Nb2TaP3 [P-6m2], (11-20) slab, 5.0 Å film by DFT-PBE -> DOS within ~0.2 eV of EF 0.950 states/eV per atom
Pb2ZrTiO6 [Pm], N substituting for O (next to 2 Zr), 1 in 18 by AM05 -> total spin magnetic moment of the cell 1 μB, maximum spin magnetic moment on a single atom 0.710 μB
Al2InSb3 [P1], substitutional germanium impurity at the aluminum site (site 4 of 4), 1 in 8 by LAK (remark: doubtful: it includes the strain energy of another functional's geometry) -> substitution energy E_sub 1.16 eV
MoW3O12 [P4], substitutional niobium impurity at the tungsten site (site 3 of 3), 1 in 6 by DFT-PBE -> unit cell dimension a 5.369 Å, c-axis lattice parameter 8.081 Å, average nearest-neighbor distance at the 5-coordinate dopant site 1.935 Å, relative change in volume per atom 2.687 %